compound; symmetry; method; unscreened intraband plasma energy [eV]; minimum unscreened plasma energy over polarizations [eV]; ħω of the lowest plasmon [eV]; solar absorptance of an opaque sample [%]; T_lum (film thickness 10 nm) [%]; spectral extent of optical hyperbolicity [eV]
TiV₂Si₆; #21; r2SCAN meta-GGA; 3.39; 3.16; 20.41; 50; 21; 0.00